compound  symmetry  system  theory  remark  result
tetragonal ordered Sc₀.₅Al₀.₅N  P4/nmm  -  HSE  -  V/N 10 Å³ per atom
orthorhombic Ti₆CrGa₅ (001)  Immm  slab thickness = 18.0 Å  HSE  -  calculated electronic band gap 0.0 eV
tetragonal MgSc₄Ag₅  P4/mmm  point defect Y_Sc (site 2 of 2), 1-in-16 replacement  r²SCAN  -  electronic density of states near the Fermi level (within about 0.4 eV) 0.743 states/eV per atom
monoclinic ordered PtSe₁.₅Te₀.₅  C2/m  point defect Sb_Pt (next to 5 Se and 1 Te), 1-in-12 replacement  r²SCAN+rVV10  -  electronic density of states near the Fermi level (within about 0.4 eV) 0.269 states/eV per atom
tetragonal disilicon carbide  I-4m2  neutral point defect V_Si (next to 2 C), supercell size: 54 atoms  r²SCAN  -  electronic density of states near the Fermi level (within about 0.4 eV) 0.104 states/eV per atom
α-K₃NiO₂  -  neutral point defect V_K (4-fold site), 24-atom supercell, referenced to the pure elements  HSE  doubtful: it includes the strain energy of another functional's geometry  ΔE_f 1.4 eV
K2Au4AsPSe8  P222  -  GGA-PBEsol  -  V/N 27 Å³ per atom
Rb₄BeP₂  -  thin film exposing the (11-20) face, ~9 Å thick, indexed on the ordered crystal's axes  PBEsol+D3(BJ)  -  E_vac − E_VBM 2.6 eV